Computed values

When Al2SeSBr2 (P-1) is calculated with rVV10 (remark: doubtful: it relaxed to a cell whose proportions differ from the given one's by over 8%), the formation energy per atom is -1.20 eV atom⁻¹.

When Ag3SbTe3 (R3c) is calculated with PET-OMAD-S (machine-learned potential), the formation energy per atom is 0.01 eV atom⁻¹.

When Ag2CuAsO4 (I-4) is calculated with DFT-HSE06, the calculated energy band gap is 0.19 eV.

When Hf2NbAlC4 (Pmmm) is calculated with DFT-PBEsol (remark: without LO-TO splitting), the highest phonon wavenumber at q = 0 (without LO–TO splitting) is 721 cm^-1.

When V6RuMo (Amm2) is calculated with rSCAN, the density of states within about 0.2 eV of the Fermi energy is 1.018 states/eV per atom.

When Cs2AuCdI (P4/nmm) (at 6 GPa) is calculated with PBEsol+D3 (remark: doubtful), the density of states within about 0.2 eV of the Fermi energy is 0.187 states/eV per atom.

When LaTiNi2 (Amm2) is calculated with DFT-r2SCAN (remark: doubtful: the average over energy may be far from the value at the Fermi level itself, and can even change the other way), the density of states within about 0.2 eV of the Fermi energy is 0.952 states/eV per atom.

When Al4S4TeSe (Imm2) is calculated with DD-r2SCANH, the calculated min. direct gap is 4.447 eV.

We ran DFT-r2SCAN on CsZnSb (R3m) and found that its orientationally averaged effective hole mass (harmonic average) is 0.117 m_e.

We ran DFT-PBEsol on ScNaTe2 (R3m) and found that its me* is 0.70 m_e.

We ran DFT-PBEsol on α-GeTe (+1% uniaxial strain along [1-100], other dimensions held) and found that its strain energy per atom is 0.848 meV/atom and its tension-positive uniaxial stress is 1.027 GPa.

We ran DFT-r2SCAN on LaPtSn (P-6m2) (-3.6% biaxial strain in the (11-20) plane) and found that its density of states within about 0.2 eV of the Fermi energy is 0.371 states/eV per atom, its ⟨vF⟩ is 5.243 10⁵ m/s and its average in-plane normal stress (+ tensile, − compressive) is -4.363 GPa.

When orthorhombic SiS2 (+1.8% shear strain between [100] and [010]) is calculated with r2SCAN+D3(BJ), the calculated min. direct gap is 3.507 eV.

When Al2S2Te (I41md) is calculated with DFT-r2SCAN (remark: without LO-TO splitting), the highest phonon wavenumber at q = 0 (without LO–TO splitting) is 479 cm^-1.

When Li3Au3HF5 (Cm) is calculated with DFT-HSE06, the ω_max(Γ) of the simulation cell is 2253 cm^-1.

When Sr2CdI6 (P-31m) (at 3 GPa) is calculated with PBEsol+D3(BJ), the calculated min. direct gap is 2.033 eV.

We ran DFT-HSE06 on In4P3Sb (Pmm2) and found that its bulk modulus B0 is 61 GPa.

When TaMo5 (P-1) is calculated with PBEsol+DMFT, the maximum long-time d-shell magnetic moment in the paramagnetic phase is 0.070 μ_B, the maximum instantaneous local moment of a d shell is 1.748 μ_B and the quasiparticle mass enhancement is 1.082.

We ran DFT-PBEsol on SrInN (P4/nmm) and found that its density of states within about 0.4 eV of the Fermi energy is 0.166 states/eV per atom.

When Zr2InN MAX phase is calculated with WC, the density of states within about 0.2 eV of the Fermi energy is 0.415 states/eV per atom.

When MgNiO2 (Pmmm) (-1.5% uniaxial strain along [001]) is calculated with DFT-HSE06, the longest Mg–X distance (X = first-shell neighbor) is 2.100 Å and the mean ε_trans is 0.359 %.

When MgBi4O8 (P-1) (+2% biaxial strain in the (001) plane, other dimensions held) is calculated with HISS, the calculated min. direct gap is 2.768 eV, the strain energy per atom is 8.467 meV/atom and the average in-plane normal stress (+ tensile, − compressive) is 4.299 GPa.

When InGaS2 (P3m1) is calculated with rVV10, the formation energy per atom is -0.65 eV atom⁻¹.

We ran DFT-PBEsol on Mg3NiO4 (Pm-3m) (-1.5% uniaxial strain along [110]) and found that its ω_max(Γ) of the simulation cell is 559.8 cm^-1, its largest atomic spin magnetic moment is 1.275 μ_B, its strain energy per atom is 1.945 meV/atom and its tension-positive uniaxial stress is -4.587 GPa.